Calculated properties

When chalcopyrite SnBeP2 is calculated with HSE06 with spin-orbit coupling, the ΔEg (smallest vertical gap minus band gap, HSE06 with SOC) is 0.11 eV and the decrease in the HSE06 bandgap on including SOC is 0.04 eV.
When YAgSb2 in P4/nmm is calculated with r2SCAN meta-GGA, the formation enthalpy is -0.70 eV per atom.
We ran HSE06 hybrid DFT on Cd2Zn4N3H6F9 in P21 and found that its computed energy gap is 4.61 eV.
When KNaPbPt2Ir4B7N7Te12 in P1 is calculated with r2SCAN+rVV10, the ρ is 6.91 g/cm³ and the cohesive energy per atom is 5.21 eV per atom.
When InBO2 in R-3 is calculated with r2SCAN meta-GGA, the formation enthalpy is -1.92 eV per atom.
We ran r2SCAN+rVV10 on InMg14Ag4SbTe20(110) in I-4 (remark: may be polar) and found that its surface formation energy is 0.52 J/m².
When CsCl-type InPd(221) is calculated with r2SCAN meta-GGA, the workfunction is 4.40 eV.
When Fe4CoAs3Se in Cm is calculated with r2SCAN meta-GGA, the shear modulus μ is 24.7 GPa and the Young's modulus is 66.9 GPa.
When Hg(HF2)F·H2O in P21/m is calculated with r2SCAN+rVV10, the magnetic moment per atom is 0.00 μ_B/atom.
When Nb4Al3MgSr8O24 in Pm-3m is calculated with r2SCAN meta-GGA, the ρ is 5.39 g/cm³, the energy above the lowest-energy combination of other phases is 25 meV/atom, the cohesive energy per atom is 6.22 eV per atom and the D(EF) is 0.30 per eV per atom.
We ran r2SCAN meta-GGA on the neutral carbon vacancy in Nb4TiHf2C5 in P-3m1 (carbon-rich environment) and found that its defect formation energy is 1.70 eV.
When Ga2AgKO4(101) in Pc is calculated with r2SCAN meta-GGA, the surface formation energy is 0.93 J/m².
When AgIn(CO3)2 in R-3 is calculated with r2SCAN+rVV10, the average volume per atom is 11.5 Å^3/atom.
When CaNiO3 in Pnma is calculated with r2SCAN+U, the Wulff area ratio A_{hkl}/A_total for the dominant form is 55 %, the flatness of the equilibrium crystal habit is 1.19, the elongation of the Wulff shape is 2.56 and the sphericity of the Wulff shape is 0.81.
We ran r2SCAN meta-GGA on W8Hf in I4/mmm and found that its K0 is 285 GPa.
When KLiAgAsS4 in I-4 is calculated with r2SCAN+rVV10, the magnetic moment per atom is 0.00 μ_B/atom.